First-principles data

RPBE//rev-vdW-DF2 run on reaction Mo((CH3)3CN)2(N(CH3)2)2* → Mo((CH3)3CN)2(CH3NCH2)(N(CH3)2)* + H* on Mo(321) precovered with 5.4 CO per nm², A = 1.67 nm² (remark: the barrier may be far too high, as the path may not begin at the reactant's lowest pose; the clean surface's value is doubtful) finished: difference in gas-referenced transition-state energy between the covered and clean surfaces (covered − clean) = 2.56 eV